DFT results

| compound | symmetry | system | functional | remark | result |
|---|---|---|---|---|---|
| InB3N4 | Pm | - | r2SCAN meta-GGA | - | mean distance d_avg of the 4 nearest atoms from the In site 2.131 Å |
| ordered Mg0.5Cd0.25Zn0.25Te | P-4m2 | +3% (110) biaxial strain, out-of-plane dimension fixed | r2SCAN meta-GGA | - | ΔE vs. the undeformed cell 15.28 meV per atom; average of the two in-plane principal stresses (tension taken as positive) 2.333 GPa |
| SnZr2 | I4/mmm | - | PET-OMAD-S (machine-learned potential) | - | GH 27.64 GPa; Hill-averaged Young's modulus 76.03 GPa; C11 121.3 GPa; C12 119.0 GPa; C13 70.80 GPa; C33 153.9 GPa |
| Zr2HgN | Cmcm | - | PET-OMat-S (machine-learned potential) | without LO-TO splitting | top zone-centre optical mode 517 cm^-1 |